* Ti₂Ni₂GeSi (Pmc2₁), (010) surface plane, thickness t = 14.0 Å: vdW-DF-cx vacuum work function 3.66 eV
* Co₂AuCuSn₄ (P3̄m1), (112̄0) surface plane, thickness t = 10.1 Å: EV93 vacuum work function 3.96 eV
* Mg₂ScZn (P4mm), (110) surface plane, thickness t = 4.4 Å: HSEsol vacuum work function 3.44 eV
* In₃Ga₂Te₅ (C2/m), (100) surface plane, thickness t = 10.9 Å: DFT-LDA vacuum work function 4.49 eV